DFT-r2SCAN gives CoNi3Pt4Se16 (P1) (remark: doubtful: it includes the strain energy of another functional's geometry) an enthalpy of mixing ΔH_mix from the P1 end members CoPtSe4 and NiPtSe4 of -7.748 meV per atom.